Simulation summary

Formula & Symmetry & System & Theory & Result \\
\hline
CdIn2Se4 & P-42m & neutral In vacancy, 28-atom cell & DFT (PBE) & total magnetization of the cell 0.926 Bohr magnetons; maximum local spin moment 0.077 Bohr magnetons \\
tetragonal Li2TiSiO5 & P4/nmm & - & MACE-MPA-0 (machine-learned potential) & atomic volume 10.5 Å³/atom \\
monoclinic NiCu6 & C2/m & - & DFT (PBE) & ΔEf 0.00 eV atom⁻¹ \\
cubic Si4Ge3C & P-43m & N dopant on a Ge site, 1 out of 12 & DFT (PBEsol) & N(E) within ~0.4 eV of EF 0.160 states/eV per atom \\